crystal & symmetry & system & experimental value & functional & calculated E$_g$ [eV] \\
\hline
ordered Sn$_{0.5}$Ge$_{0.5}$ScSbS$_4$ & C222, orthorhombic & under biaxial strain of +4.5% in the (001) plane & - & HSEsol & 0.4 \\
RbBa$_4$Sb$_3$O & I4/mcm & - & - & GGA-PBE & 1.0 \\
Ba$_2$LaNbO$_6$ & C2/m & -3% biaxial strain in the (100) plane & - & r²SCAN+rVV10 & 3.7 \\
diamond cubic Si & Fd-3m & - & band gap 1.1 eV (crystalline) & HSE06 & 1.2 \\
sinoite (Si$_2$N$_2$O) & - & -1.6% biaxial strain in the (001) plane & - & PBEsol+D3(BJ) & 5.3 \\
IrAl2 & P4/mmm & - & - & PW91 & 0.0 \\
RbKLa$_2$Se$_4$ & C2/m & - & - & HSEsol & 3.0 \\
PbSi$_4$Ge$_5$ & I$\bar{4}$m2 & +1% biaxial strain in the (001) plane & - & revTPSS & 0.0 \\